Simulation summary

1. amorphous InGaZnO4 generated with a cooling rate of 270 K/ps, O vacancy (charge +1; the missing O was bonded to 2 In and 2 Zn; nearest metals Zn at 1.8 Å, In at 2.0 Å, Zn at 2.1 Å, In at 2.4 Å and Ga at 3.4 Å): LAK on r2SCAN geometries (remark: not checked against measurements; a learned potential made the glass; it may ionize in a larger cell; this form is never the stable one in HSE06) standard deviation of the full EPR spectrum due to In, Ga and H hyperfine splittings 229.8 mT, standard deviation of the full EPR spectrum due to In, Ga and H hyperfine splittings excluding the largest-contributing nucleus 30.6 mT, spin-density participation ratio normalised to a cell of about 170 atoms 0.081